Si grain boundary diffusion along the Σ9 (221)[1-10] symmetric tilt boundary in fcc Cu by r2SCAN meta-GGA (remark: this method missed its lab check) => activation energy for migration of the Si–vacancy pair on Cu sites along [1-10] 0.59 eV, activation energy for migration of the Si–vacancy pair on Cu sites along [11-4] 0.84 eV, barrier to silicon migration by an interstitial or interstitialcy mechanism along [1-10] 0.49 eV, barrier to silicon migration by an interstitial or interstitialcy mechanism along [11-4] 0.72 eV